DFT results

r2SCAN predicts that trigonal Fe<sub>2</sub>Co<sub>3</sub>Sn [P-3m1] has a net magnetic moment μ of 1.83 μB/atom.
r2SCAN predicts that γ′-trinickel aluminide [Pm-3m] has a net magnetic moment μ of 0.22 μB/atom. As measured, it has a saturation moment per atom of 0.0575 μB (L12).